We ran ωB97M-V/C-PCM//B3LYP-D4 with no outer waters and a literature proton hydration energy on the aqueous equilibrium [NbO(O2)2(H2O)2]⁻ ⇌ [NbO(O2)2(OH)]²⁻ + H2O + H⁺ (ligand, in any protonation state: peroxide) (remark: the same calculation in ωB97M-V/SMD missed its lab check) and found that its pK_a at 25 °C is 5.8.
We ran PBE0-D3(BJ) on the gas-phase reaction AlH2(nPr) → AlH2 + nPr (remark: not checked against measurements) and found that its bond dissociation enthalpy (BDE) at 298 K is 307.5 kJ/mol and its entropy of reaction, ΔS_rxn (T = 298 K, P = 1 bar) is 164 J/(mol K).
We ran r²SCAN+rVV10 on a vacuum-separated HfO2 (100) slab containing 6 cation planes and constructed from the cubic structure (space group Fm-3m) (uncovered surfaces, symmetry kept fixed) (remark: the same calculation in HSE06 missed its lab check; keeps its phase only while its symmetry is held; the k-mesh can miss a band edge) and found that its depth of the bulk valence band maximum below the average of the two surface vacuum levels is 8.12 eV.
When a freestanding (011)-oriented ZrO2 thin film 8 cation layers thick, cut from the ferroelectric orthorhombic Pca2_1 phase (c-axis polarization, 1 HF added to each side of the slab, in-plane cell area 38 Å²) is calculated with r²SCAN+rVV10 (remark: not checked against measurements; includes the effect of the field from its faces' net charge; it may have no barrier to the lower form; rough, as the bare film leaves this phase; only metastable), the mean HF uptake energy per molecule, relative to the adsorbate-free film (negative if downhill) is -1.686 eV.
We ran HSE06 on r²SCAN geometries on an O atom (bonded to 3 In at 2.03 to 2.10 Å) in a-InGaO (In:Ga = 3:1) (pristine structure from quench run 1) (remark: such values missed their lab check; a learned potential made the glass) and found that its ¹⁷O quadrupole coupling C_Q (eQV_zz/h) is 3.75 MHz.
When C (No. 227) (compressive loading in the [100] direction, uniaxial stress state) is calculated with r2SCAN, the length of the most stretched C–C bond at 22% compressive strain is 1.505 Å, the length of the most stretched C–C bond at 24% compressive strain is 1.510 Å, the length of the most stretched C–C bond at 26% compressive strain is 1.516 Å, the length of the most stretched C–C bond at 28% compressive strain is 1.525 Å and the length of the most stretched C–C bond at 30% compressive strain is 1.535 Å.
When antipolar orthorhombic (Pbca) Hf0.5Zr0.5O2 with Y on 6.25% of the cation sites, Ce on 3.12% of the cation sites and compensating vacancies on 1.56% of the O sites (stress-free, one quasi-random Zr15Hf14Y2CeO63 cell) is calculated with HSE06 on r²SCAN+rVV10 geometries (remark: not checked against measurements), the calculated band gap Eg (counting any defect levels) is 3.60 eV.
When the reaction SiN(CH3)2* → N(CH3)2* + Si* on Si-terminated PtSi(011) (axes b < a < c) is calculated with harmonic transition-state theory on r²SCAN+rVV10//rev-vdW-DF2 (remark: the same calculation in rev-vdW-DF2 missed its lab check on barriers), the log10 kf(200 °C) in s⁻¹ is 10.5, the log10 kf(300 °C) in s⁻¹ is 11.0, the log10 kf(400 °C) in s⁻¹ is 11.3 and the lg(k_rev/s⁻¹) at 300 °C, site-normalised, unit coverages is 7.5.
When Pca2₁ Hf0.5Zr0.5O2 with 9.38% Sr on cation sites, compensated by vacancies on 4.69% of O sites (stress-free, Zr15Hf14Sr3O61 SQS supercell, one configuration) is calculated with PBEsol (remark: not checked against measurements), the isotropic aggregate bulk modulus, (KV + KR)/2 is 187 GPa and the polycrystalline shear modulus in the Hill approximation is 79 GPa.
We ran r2SCAN on TaN (No. 187) (WC-type phase, biaxial tension in (10-10), εxx = εyy, σzz = 0, z normal to the plane) and found that its true stress averaged over the two in-plane directions at ε_biax = 0.8% is 6.36 GPa, its true stress averaged over the two in-plane directions at ε_biax = 2% is 15.2 GPa, its true stress averaged over the two in-plane directions at ε_biax = 4% is 28.1 GPa, its true stress averaged over the two in-plane directions at ε_biax = 6% is 38.4 GPa, its true stress averaged over the two in-plane directions at ε_biax = 8% is 46.4 GPa and its true stress averaged over the two in-plane directions at ε_biax = 10% is 52.3 GPa.
We ran r2SCAN on an O atom (bonded to 3 Ga; 3.49 Å from the defect) at an O vacancy holding two H (charge +2; as one H on metal and a hydroxyl; the missing O was bonded to 2 In, 1 Ga and 1 Zn; nearest metals Ga at 1.7 Å, In at 2.2 Å, Zn at 2.6 Å, In at 2.7 Å and Ga at 3.7 Å) in amorphous indium gallium zinc oxide with an atomic ratio of In:Ga:Zn = 1:3:2 (remark: not checked against measurements; a learned potential made the glass; without the cell's charged background, about 0.2 eV higher per unit of positive charge; with the core hole its sign may differ) and found that its initial-state O 1s core-level binding energy shift relative to the O average in the defect-free film is -0.33 eV and its change in the atom's initial-state O 1s binding energy on introducing the defect is 0.42 eV.
When As incorporated on the Al sublattice in YAl3N4 (No. 8) (ordered alloy, Wyckoff position 2a, coordinated by 4 N at an average distance of 1.96 Å) is calculated with r²SCAN with HSE06 band edges (remark: such peaks were too low in GaN), the peak emission energy Eem for electron capture at charge +1 (if radiative) is 1.17 eV.
We ran ωB97X-D3(BJ) on the transition state of the gas-phase ligand exchange ReCl5 + Si2H6 → ReHCl4 + SiH3SiH2Cl (triplet path) and found that its r_Re–Cl (breaking bond) is 2.42 Å, its MBO(Re–Cl) for the breaking bond is 0.58, its r_Si–H (breaking bond) is 1.81 Å, its MBO(Si–H) for the breaking bond is 0.29, its r(Re–H) for the bond being formed is 1.71 Å and its BO_Mayer(Re–H) of the forming bond is 0.59.
When the reaction cyclo[CH(Si)CHCHCHCH]* → (Cp)* + Si* on Ni-terminated δ-Ni2Si(100) (axes b < a < c) is calculated with RPBE//rev-vdW-DF2 (remark: not checked against measurements; the surface itself rearranges), the reaction energy for separately adsorbed reactants and products is 0.25 eV.
When the reaction BH2* → BH* + H* (decomposition of an adsorbed fragment; the group's H moves to a surface Si atom that is three or more bonds from its site, and its B atom bonds to a surface Si atom that is two bonds from its site) at the two atoms of one dimer (Si-BH2 and Si-H) on otherwise clean Si(001)-2×1, with one P atom in the nearest like top site that isn't bonded to the site (2.36 nm² cell) is calculated with transition-state theory on RPBE//r²SCAN+rVV10 (remark: r2SCAN+rVV10 missed its lab check on barriers; a bare dimer is flat rather than buckled in some state; its electronic state is in doubt; the surface rearranged as it relaxed), the log10 of the rate coefficient for crossing the barrier, in s⁻¹, at 400 °C is 0.3, the log10 of the rate coefficient for crossing the barrier, in s⁻¹, at 600 °C is 3.3, the log10 of the rate coefficient for crossing the barrier, in s⁻¹, at 800 °C is 5.2 and the log10 of the rate coefficient for crossing the barrier, in s⁻¹, at 1000 °C is 6.5.
We ran RPBE//r²SCAN+rVV10 on the reaction I(g) → I(surface) on initially bare Pt(111), after adsorbing 3.7 I per nm² (0.80 nm² cell) (remark: r2SCAN+rVV10 missed its lab check; r2SCAN+rVV10's magnetism here may be an artefact) and found that its average reaction energy from zero to this coverage is -2.04 eV.
We ran ωB97M-V//ωB97X-D3(BJ) on gaseous Bi(NMe2)2 (name: bis(dimethylamido)bismuth) (remark: not checked against measurements) and found that its vertical ionization energy is 6.59 eV, its adiabatic ionization energy is 6.22 eV, its vertical EA is 0.93 eV, its EA (adiabatic) is 1.35 eV and its E(neutral) − E(anion) at the anion's equilibrium geometry is 1.54 eV.
We ran RPBE//r²SCAN+rVV10 on the etch step CH3F(g) → CH3 (on 1 Pd) + F (on 3 Pd) (CH3F breaking its C-F bond) on clean Pd(111) slab (surface area of 1.05 nm² per cell) (remark: not checked against measurements; its electronic state is in doubt) and found that its reactant adsorption energy before reaction (negative means binding) is 0.22 eV and its energy of reaction, separated reactants to product is 0.71 eV.
We ran r²SCAN ΔSCF on an O atom (of a hydroxyl; neighbours Zn at 1.86 Å (which has 3 O), Zn at 1.96 Å (5 O); H at 0.983 Å; 0.98 Å from the defect) at interstitial H (charge +1; as a hydroxyl; nearest metals Zn at 2.3 Å, Zn at 2.4 Å, Ga at 2.5 Å, Ga at 2.8 Å and In at 3.2 Å) in amorphous InGaZnO4 cooled from the melt at 270 K/ps (remark: a learned potential made the glass; without the cell's charged background, about 0.2 eV higher per unit of positive charge) and found that its O 1s chemical shift in binding energy, referenced to the average of all O sites in the defect-free film is 1.21 eV.
When MoBr2 on Si-terminated h-MoSi2(10-11) is calculated with r²SCAN+rVV10//rev-vdW-DF2 (remark: the same calculation in rev-vdW-DF2 missed its lab check; some starts fell apart, so it may be short-lived), the formation energy (reference species: Mo(s), HBr(g), H2(g)) is -2.55 eV.
When the gas-phase dissociative electron attachment e⁻ + BH2(tBu) → BH2 + tBu⁻ is calculated with ωB97M-V//ωB97X-D3(BJ) (remark: not checked against measurements), the thermodynamic threshold (T = 0 K) is 4.25 eV.
We ran r²SCAN+rVV10//rev-vdW-DF2 on N(CH3)2 adsorbed on Mo(110) (remark: the same calculation in rev-vdW-DF2 missed its lab check) and found that its formation energy E_f with respect to gaseous CH4, NH3 and H2 is 0.66 eV.
When the etch step *WF2 + *F → WF3(g) (the W is an adatom, and takes F from the terrace) on W(110) with 3.5 F/nm² on the terrace (surface area of 1.13 nm² per cell) is calculated with rev-vdW-DF2//r²SCAN+rVV10 (remark: not checked against measurements; a higher saddle may lie on the way; a lower path may exist), the E_act is 0.96 eV and the barrier for the reverse step, starting from the adsorbed products is 0.06 eV.
When N on Ge's site next to interstitial O in diamond-cubic Ge (Fd-3m) (at the measured lattice, charge +1, atom: N with 4 Ge at 2.04 to 2.16 Å, part of the defect) is calculated with r2SCAN, the net Bader charge on N in the ground state is -1.31 e.
We ran r²SCAN+rVV10 on the short-circuited NiSi2(001)/wz-AlN(0001)/NiSi2(001) heterostructure with each electrode terminated by its Si plane (8 cation planes thick, fluorite-type NiSi2 strained to fit the film, abrupt single-domain model, planes counted from the interface that the polarization points away from) (remark: not checked against measurements; an electrode reconstructed) and found that its LDOS at EF (cation plane 1) is 0.0027 per eV per cation, its LDOS at EF (cation plane 2) is 0.00027 per eV per cation, its LDOS at EF (cation plane 3) is 3.1e-05 per eV per cation, its LDOS at EF (cation plane 4) is 6.7e-06 per eV per cation, its LDOS at EF (cation plane 5) is 1.7e-05 per eV per cation and its LDOS at EF (cation plane 6) is 0.00014 per eV per cation.
We ran rev-vdW-DF2 on the reaction Ru(dmbd)(CO)3* → Ru(CH3C(CH)C(CH2)CH3)(CO)3* + H* on Ru(0001) precovered with 7.5 NH per nm² (1.59 nm² cell, dmbd: 2,3-dimethylbutadiene) and found that its carbon-hydrogen distance in the activated complex (bond being broken) is 1.56 Å, its TS imaginary mode frequency with a frozen slab (absolute value) is 939 cm⁻¹, its net atomic Bader charges summed over the adsorbate in the transition state is -1.22 e and its E_ZPE(TS) − E_ZPE(IS) is -0.20 eV.
We ran r2SCAN on the 96 O atoms in amorphous indium gallium zinc oxide with an atomic ratio of In:Ga:Zn = 3:1:2 (pristine structure from quench run 4) (remark: not checked against measurements; a learned potential made the glass) and found that its one-sigma scatter of initial-state 1s BE shifts among O atoms is 0.36 eV, its min. O 1s ΔEB (initial state, vs. mean) is -0.93 eV and its highest initial-state O 1s core-level shift (CLS) with respect to the atoms' mean binding energy is 1.11 eV.
We ran HSE06 (partly with r²SCAN force constants) + T-matrix and Boltzmann transport on N on O's site in rutile SnO2 (P42/mnm) (neutral, 1 unpaired electron, averaged over directions) (remark: the same calculation in r2SCAN missed its lab check; leaves out scattering by the defect's spin or reorientation) and found that its phonon thermal conductivity at 300 K and a defect density of 1 × 10¹⁷ cm⁻³ is 47.7 W m⁻¹ K⁻¹, its lattice thermal conductivity at 300 K for a defect concentration of 1 × 10¹⁸ cm⁻³ is 47.7 W m⁻¹ K⁻¹, its lattice heat conductivity for 1 × 10¹⁹ defects per cubic centimeter at 300 K is 47.6 W m⁻¹ K⁻¹, its 300 K lattice thermal conductivity at a defect density of 1E20 cm-3 is 46.3 W m⁻¹ K⁻¹ and its κL at 300 K with 1 × 10²¹ defects/cm³ is 38.2 W m⁻¹ K⁻¹.
When As on Al's site in alpha-Al2O3 (R-3c) (charge -1, spin 1/2, about C3 symmetry, nucleus: O with 4 Al at 1.87 to 1.99 Å, 2.9 Å from the atom with the most spin, mean of 3 alike) is calculated with PBEsol on HSE06 geometries, the isotropic hyperfine interaction with the oxygen-17 nucleus is -22.6 MHz, the b(¹⁷O) in A∥ = a + 2b is -3.65 MHz, the ¹⁷O nuclear quadrupole coupling e²Qq/h is 2.12 MHz and the spin density integrated over the atom's Voronoi cell is 0.037 electrons.
When gaseous BCl3 (10 Pa in 100 Pa N2) is calculated with unimolecular rate theory on r²SCAN-D4//PBE0-D3(BJ) (remark: the same calculation in ωB97M-V missed its lab check on main-group rates), the log10 of an upper bound on the total one-step unimolecular decomposition rate in s⁻¹ at 100 °C is -53.2, the log10 of an upper bound on the total one-step unimolecular decomposition rate in s⁻¹ at 200 °C is -39.2, the log10 of an upper bound on the total one-step unimolecular decomposition rate in s⁻¹ at 300 °C is -30.2 and the log10 of an upper bound on the total one-step unimolecular decomposition rate in s⁻¹ at 400 °C is -23.9.
When V_O + 2 H near the a-SiO2/a-InGaZnO4 interface (in the amorphous InGaZnO4, 0.8 Å away from interface 1) is calculated with TASK (remark: one site in one model; a metastable level in HSE06; the passivant doesn't stay bonded at the defect; the same calculation in HSE06 missed its lab check), the ε(+3/+2) − E_VBM, a-InGaZnO4 is 0.19 eV.
When wurtzite Al0.67Sc0.33N with Be on 8.33% of the cation sites and O on 8.33% of the anion sites (stress-free, one quasi-random Al28Sc16Be4N44O4 cell) is calculated with r²SCAN+rVV10 (remark: this method missed its lab check; functionals disagree widely), the electromechanical coupling factor kt² is 20.9 %.